Calculated properties

Task: estimate the HSE06 result for 2H-GaAs.
Answer: computed band gap E_g 1.41 eV
As measured, GaAs (phase not stated) has a band gap of 1.43 eV (low-temperature grown).

Q: What does LAK give for NiFe [Pm-3m, cubic] (at 5 GPa)?
A: The computed band gap E_g is 0.00 eV.

Task: estimate the r2SCAN+SOC result for cubic perovskite SrHfO3.
Answer: computed band gap E_g 4.24 eV
In the lab, SrHfO3 (Pm-3m) shows a band gap of 6.1 eV (cubic perovskite).

Task: estimate the PBEsol+SOC result for W2MoSi6 [C222, orthorhombic] (biaxially strained by +3% in the (001) plane).
Answer: computed band gap E_g 0.00 eV

Q: What does LDA give for Pt8GeSi7 [Cm, monoclinic]?
A: The computed band gap E_g is 0.00 eV.

Task: estimate the LDA result for a freestanding sheet of ZrNCl.
Answer: computed band gap E_g 1.88 eV

Task: estimate the PBEsol result for Sc2CH2 [I-4m2, tetragonal].
Answer: computed band gap E_g 0.77 eV

Task: estimate the HSE06 result for Mg2Zn2Si4P3N5 [P1] (-1% uniaxial strain along [100]).
Answer: computed band gap E_g 2.56 eV

Task: estimate the LDA result for Ba2LaFe3O9 [P-3m1, trigonal] (at 2.5 GPa).
Answer: computed band gap E_g 0.00 eV

Q: What does LDA give for Mg2ZnCl6 [C2/m, monoclinic] (biaxially strained by +1% in the (001) plane)?
A: The computed band gap E_g is 4.32 eV.

Q: What does r2SCAN+rVV10 give for SnCdO2 [P4mm, tetragonal] (same cell size and shape as SnZnO2)?
A: The computed band gap E_g is 0.59 eV.

Q: What does PBE give for CuBr [P63mc, hexagonal]?
A: The computed band gap E_g is 0.29 eV.
When CuBr (zincblende, F-43m) is measured, the band gap is 3.1 eV (low-temperature data where available).

Q: What does HSE06 give for a freestanding sheet of PbO?
A: The computed band gap E_g is 3.67 eV.

Q: What does PW91 give for SnSiGe2 [P-4m2, tetragonal] (-3% strain along the [100] axis, no transverse cell relaxation)?
A: The computed band gap E_g is 0.00 eV.

Task: estimate the GW (G0W0 from PBE) result for LaYO3 [P3m1, trigonal] (biaxially strained by +2.25% in the (10-10) plane).
Answer: computed band gap E_g 5.84 eV

Q: What does RPBE give for Hf2ZrSiO8 [I-4m2]?
A: The computed band gap E_g is 4.33 eV.